Simulation summary

When an ordered monolayer of the carboxylic acid C8H8O2 (R-COOH → RCOO* + H*, R = benzyl, H* on a surface anion) on clean AlN(10-10) surface (grafting density 2.59 molecules/nm², 2 per simulation cell) is calculated with rev-vdW-DF2, the number of adsorbate–surface bonds averaged over the molecules is 2 per molecule and the average O–Al bond length (molecule–surface) is 1.89 angstrom.

We ran r2SCAN on an O atom (neighbours Ga at 1.87 Å (which has 4 O), Ga at 1.87 Å (4 O), Zn at 2.04 Å (4 O), Zn at 2.41 Å (4 O); 3.22 Å from the defect) at an O vacancy holding one H (charge -1; as H on metal; the missing O was bonded to 1 Ga and 2 Zn; nearest metals Zn at 1.5 Å, Zn at 2.1 Å, Ga at 2.7 Å, Ga at 2.9 Å and Ga at 3.4 Å) in amorphous ternary oxide containing gallium and zinc in a mole ratio of 1 to 1 (remark: such values missed their lab check; a learned potential made the glass; metals trap two of the electrons) and found that its nuclear quadrupole coupling constant C_Q of ¹⁷O is 2.73 MHz and its quadrupole asymmetry parameter η is 0.56.

When the point defect C_La in A-lanthanum(III) oxide (spin state with total moment 1 μB for defect charge -2 and 2 μB for defect charge -3, metastable form of the defect at charge -2) is calculated with r²SCAN + one-dimensional multiphonon theory with HSE06 coupling (remark: one charge is never the lowest (negative U); the same atoms are lower as another defect; the carrier changes its orbital on the way; the host also self-traps holes; from an extrapolated curve; other routes probably dominate; such values missed their lab check badly, and real capture can be far faster), the direct non-radiative multiphonon capture cross-section for holes at 300 K, defect initially in charge state -3 is 6.9e-21 cm².

When the point defect Mo_i in wurtzite gallium(III) nitride (q = +2, S = 1, approx. Cs point group) is calculated with HSE06, the net spin magnetization summed over all Ga sites is 0.12 electrons, the net spin magnetization summed over all Mo sites is 1.47 electrons and the net spin magnetization summed over all N sites is 0.41 electrons.

We ran DD-RSH-CAM on Li on Sr's site in Aurivillius-phase SrBi2Ta2O9 [Cmc21] and found that its Li–O nearest-neighbour bond length for charge +1 is 2.15 angstrom, its magnitude of the Li displacement from its lattice site for defect charge +1 is 0.46 angstrom, its Li–O nearest-neighbour bond length for charge 0 is 1.98 angstrom, its magnitude of the Li displacement from its lattice site for defect charge 0 is 0.81 angstrom, its Li–O nearest-neighbour bond length for charge -1 is 2.02 angstrom and its magnitude of the Li displacement from its lattice site for defect charge -1 is 0.72 angstrom.

We ran r²SCAN+rVV10//rev-vdW-DF2 on the reaction Co(tmeda)Cl2* → Co(tmeda)Cl* + Cl* on Co/Si-terminated CoSi2(110) (tmeda: tetramethylethylenediamine) (remark: this method puts whole depositions too far uphill) and found that its reaction energy at infinite separation of the adsorbed species is -0.71 eV.

When the point defect Ag_Ge in alpha-germanium monoselenide is calculated with DD-RSH-CAM (remark: a further charge may be stable; this method missed its lab check), the maximum stable charge state, q_max is 0.00 e and the lowest stable defect charge state is -1 e.

We ran HSE06 on Zr on Hf's site next to a vacancy of O in monoclinic HfO2 [P21/c] (charge +1, spin 1/2, on the O site with 3 Hf at a mean 2.08 Å, about C1 symmetry, nucleus: O with 4 Hf at 2.10 to 2.29 Å, 6.01 Å from the atom with the most spin) and found that its isotropic hyperfine interaction with the oxygen-17 nucleus is -12.6 MHz, its A_dip(¹⁷O) (A∥ = A_iso + 2A_dip) is -1.38 MHz, its ¹⁷O quadrupolar coupling constant CQ is -1.05 MHz, its η is 0.49, its ∫(ρ↑ − ρ↓) dV over the atom's Voronoi cell is 0.010 electrons and its site-projected net spin of s character (PAW sphere) is 0.001 electrons.

We ran PBEsol on r²SCAN+rVV10 geometries on a substrate-free ZrO2 film 6 cation layers thick, cut parallel to the (101) plane of the tetragonal P42/nmc crystal (planes indexed in a 3.6 Å × 3.6 Å × 5.2 Å cell, no surface passivation, 1 substitutional Ba (Zr site, top cation layer) and 1 vacant O site per 45 Å² cell) (remark: the same calculation in r2SCAN+rVV10 missed its lab check; includes the doped film's leaving its phase with the dopants in the middle) and found that its Ba segregation energy relative to the film center, negative if favourable is -2.284 eV per Ba.

We ran HSE06 on the point defect Li_Te in α-tellurium(IV) oxide (using elemental reference phases for the atomic chemical potentials) (remark: not checked against measurements) and found that its formation energy with the Fermi level at midgap is -0.94 eV, its preferred defect charge q with the electron chemical potential at mid-gap is -3 e, its defect formation energy at the valence band maximum (q = -1) is 2.52 eV and its defect formation energy at the valence band maximum (q = -3) is 5.35 eV.

When the point defect Sc_Zn in zincblende zinc telluride (N↑ − N↓ equivalent to 0 μB at q = +1 and 1 μB at q = 0) is calculated with HSE06, the (1+/0) thermodynamic transition level above the valence band edge is 1.69 eV and the (1+/0) thermodynamic transition level below the conduction band edge is 0.56 eV.

We ran DD-PBE0 on HSE06 geometries on Te on Si's site next to interstitial O in diamond cubic Si [Fd-3m] (charge +1, spin 1/2, about Cs symmetry, nucleus: Si with 4 Si at 2.35 to 2.36 Å, 3.63 Å from the atom with the most spin, mean of 2 alike) (remark: probably depends on the cell's size; rough, as it's sensitive to the k-mesh; the isotropic part lacks core polarization) and found that its A_iso(²⁹Si) is -14.4 MHz and its ²⁹Si anisotropic HFCC A_aniso (A∥ = A_iso + 2A_aniso) is -0.53 MHz.

We ran r²SCAN+rVV10 on rev-vdW-DF2 geometries on an ordered monolayer of the thiol C6H6S (R-SH → RS* + ½ H2, R = phenyl) on clean RuAl(110) surface (grafting density 3.99 molecules/nm², 2 per simulation cell) (remark: not checked against measurements; r2SCAN+rVV10's magnetism here may be an artefact; a ring has leant over, and binds through its carbons) and found that its energy of reaction per attached molecule starting from the unfunctionalised substrate and the gas (negative if downhill) is -2.74 eV.

We ran r²SCAN with a full core hole on an O atom (neighbours Ga at 1.91 Å (which has 4 O), Zn at 2.02 Å (4 O), Zn at 2.15 Å (4 O), In at 2.18 Å (5 O); 2.38 Å from the defect) at an O vacancy (charge +2; the missing O was bonded to 1 In, 1 Ga and 2 Zn; nearest metals Ga at 2.1 Å, Zn at 2.4 Å, In at 2.6 Å, Zn at 2.8 Å and In at 3.1 Å) in amorphous InGaZnO_x (In/Ga/Zn molar ratio 2/1/2) (1 eV broadening, energies calibrated against the measured ZnO peak) (remark: such values missed their lab check; a learned potential made the glass; includes a lasting rearrangement of the glass) and found that its O K-edge absorption onset at a cross section of 0.25 Mb is 532.14 eV, its center of mass of the O K-edge XAS spectrum between 528 and 548 eV is 538.55 eV, its location of the 1st of 4 maxima in the O K-edge absorption cross-section is 534.6 eV, its energy of the 2nd of 4 peaks in the O K-edge XANES is 540.7 eV, its O K-edge photoabsorption peak location (no. 3 of 4) is 543.8 eV and its position of the 4th of 4 absorption peaks at the O K edge is 546.8 eV.

When a Si vacancy with added 2 H near the interface of nitrided SiO2 on 4H-SiC(11-20) (2.2 Å from interface 1, 4H-SiC side) is calculated with HSE06 (remark: one site in one model; not checked against measurements), the Eb relative to 2 free H atoms (positive if bound), at fixed charge q = -2 is 8.63 eV.

We ran PBEsol on HSE06 geometries on the Si_Zr–N_O center in monoclinic zirconium oxide [P21/c] (charge 0, spin 1/2, on the O site with 4 Zr at a mean 2.21 Å, about C1 symmetry, nucleus: O with 3 Zr at 2.07 to 2.17 Å, 2.41 Å from the atom with the most spin) (remark: this charge is never the stable one) and found that its isotropic hyperfine interaction with the oxygen-17 nucleus is -37.5 MHz, its A_dip(¹⁷O) (A∥ = A_iso + 2A_dip) is -28.3 MHz, its ¹⁷O quadrupolar coupling constant CQ is -1.65 MHz and its ∫(ρ↑ − ρ↓) dV over the atom's Voronoi cell is 0.180 electrons.

When an O atom (neighbours Ga at 1.85 Å (which has 4 O), Ga at 1.98 Å (5 O), In at 2.25 Å (5 O); 2.39 Å from the defect) at an O vacancy (charge +2; the missing O was bonded to 2 Ga and 1 Zn; nearest metals Zn at 2.1 Å, Ga at 2.4 Å, Zn at 2.9 Å, Ga at 2.9 Å and In at 3.1 Å) in non-crystalline InGaZnO4 is calculated with HSE06 on r²SCAN geometries (remark: such values missed their lab check; a learned potential made the glass), the nuclear quadrupole coupling constant C_Q of ¹⁷O is -3.91 MHz and the quadrupole asymmetry parameter η is 0.76.

We ran r2SCAN on an In atom (bonded to 6 O at 2.09 to 2.30 Å) in amorphous In-Ga-Zn oxide (In:Ga:Zn = 2:3:1) (defect-free, quenched sample 5) (remark: such values missed their lab check, which had only other elements; a learned potential made the glass; the sign means little, as η is near 1) and found that its ¹¹⁵In nuclear quadrupole coupling constant (C_Q) is -109 MHz and its quadrupole asymmetry parameter η is 0.98.

When an O atom (neighbours Ga at 1.83 Å (which has 4 O), Ga at 1.91 Å (5 O), In at 2.07 Å (6 O)) in amorphous In-Ga-Zn oxide (In:Ga:Zn = 2:1:1) (defect-free, quenched sample 6, 1 eV broadening, energy scale calibrated to ZnO's measured peak) is calculated with r²SCAN with half a core hole (remark: such values missed their lab check; a learned potential made the glass), the O K-edge absorption onset at a cross section of 0.25 Mb is 532.39 eV, the center of mass of the O K-edge XAS spectrum between 528 and 548 eV is 539.13 eV, the location of the 1st of 2 maxima in the O K-edge absorption cross-section is 534.9 eV and the energy of the 2nd of 2 peaks in the O K-edge XANES is 539.8 eV.

When a single tungsten adatom on silver (111) subjected to 1.5% in-plane biaxial compression is calculated with RPBE (remark: not checked against measurements), the surface migration energy by the hopping mechanism, easiest direction is 0.024 eV.

We ran PBEsol on r²SCAN geometries on In solute in hexagonal molybdenum monophosphide [P-6m2] (chemical potentials bounded by the elemental phases or spontaneous vacancy formation, competing compounds not considered) (remark: the same calculation in r2SCAN missed its lab check) and found that its activation energy for P-vacancy-mediated diffusion at equilibrium under Mo-rich conditions, referenced to the most stable site is 3.57 eV and its activation energy for P-vacancy-mediated diffusion at equilibrium under P-rich conditions, referenced to the most stable site is 5.96 eV.

We ran PBEsol on HSE06 geometries on As on Ga's site next to interstitial H in zinc-blende GaAs [F-43m] (charge 0, spin 1/2, about C3v symmetry, nucleus: As with 3 Ga at 2.43 Å, 4.06 Å from the atom with the most spin) (remark: this charge is never the stable one; rough, as it's sensitive to the k-mesh) and found that its ⁷⁵As nuclear quadrupole coupling constant is -20.4 MHz.

When the reactant adduct in the vapor-phase ligand-exchange step WO2Cl2 + Ga(CH3)3 → WO2(CH3)Cl + Ga(CH3)2Cl (spin multiplicity 1) is calculated with r²SCAN-D4//ωB97X-D3(BJ) (remark: not checked against measurements), the H_rel (298 K, separated reactants as zero) is -21.7 kJ mol⁻¹.

We ran r²SCAN molecular dynamics on one impact of a neutral 15 eV Ar atom on bare amorphous Al2O3 (incident along the normal, aimed at a point 0.1 Å from the middle of the widest gap between the top atoms, on a line that passes 0.60 Å from O 1.6 Å below the top and 1.78 Å from Al 1.7 Å below the top, slab at 0 K) (remark: not checked against measurements; one trajectory, not a mean; a learned potential made the glass) and found that its count of broken slab bonds among the remaining atoms after relaxation is 0.00 and its new-bond count of the slab between retained atoms, after relaxing is 1.